Computed values

aluminum/boron phosphide (110) contact by DFT-r2SCAN → γ_int 1.44 J/m2
P4_2/mnm tin dioxide (100) with a R-3m Ba3As2O8 (01-12) overlayer by r2SCAN+rVV10 → work of separation (WoS) 1.15 J/m2, shortest film–substrate distance 2.10 Å, dipole-induced potential shift at the interface -2.24 eV